Ti4WC5 in R-3m, no. 166, biaxial ε_∥ = +1.6%, (0001) plane by GGA-PBE → lattice constant a 3.114 Å, lattice constant c 37.37 Å, density 6.911 g/cm³, mean distance to the nearest neighbour 2.180 Å, shortest distance from W to its first shell of neighbours 2.186 Å, longest distance from W to its first shell of neighbours 2.186 Å
LaTaP2Cl2 in R-3m, no. 166, pressurized to 2 GPa by PET-MAD-S 1.6 (machine-learned potential) (remark: doubtful: it relaxed to a cell whose proportions differ from the given one's by over 8%) → volume 22.3 Å³ per atom